Calculated properties

bare θ-TaN(0001), ending in Ta, Si atom (in C4H12NSi; bonded to N and 2 C, and to 2 Ta of the surface) of reacted SiMe2(NMe2)2 (split into C4H12NSi (on Ta) and C2H6N (on Ta)), coverage 1.12 per nm²
functional: r2SCAN+rVV10
remark: the surface is metastable, as it has a lower form; other products may be lower
silicon–nitrogen bond length: 1.85 angstrom
length of the shortest silicon–carbon bond: 1.91 angstrom
maximum bond distance r_max(Si–C): 1.92 angstrom
shortest Si–Ta bond length to the surface: 2.72 angstrom
maximum bond length r_max(Si–Ta_surf): 2.74 angstrom
vertical offset Δz from the highest non-H atom of the pre-adsorption surface: 2.2 angstrom